Computed values

With BEEF-vdW, we obtain for Au substituting for Mn (Au_Mn) in rhombohedral cadmium manganese bromide (CdMnBr₄) [R3̄m] (on 1 of 4 sublattice sites) a theoretical widest gap near the Fermi level of 1.305 eV and a theoretical gap between filled and empty levels of 0.150 eV. Calculations on monoclinic ScSb₃S₆ [P2₁/m] with SCAN yield a theoretical widest gap near the Fermi level of 0.922 eV and a theoretical gap between filled and empty levels of 0.922 eV. With DFT-HSE06, we obtain for trigonal tantalum vanadium oxide (Ta₂VO₆) [P3̄1m] a theoretical widest gap near the Fermi level of 1.923 eV, a theoretical gap between filled and empty levels of 1.923 eV and a largest spin moment on one atom of 2.649 μB. With r²SCANh, we obtain for neutral interstitial O (Oᵢ) in rhombohedral In₆PAs₅ [R3] (cell size N_atoms = 24) a theoretical widest gap near the Fermi level of 0.824 eV and a theoretical gap between filled and empty levels of 0.824 eV.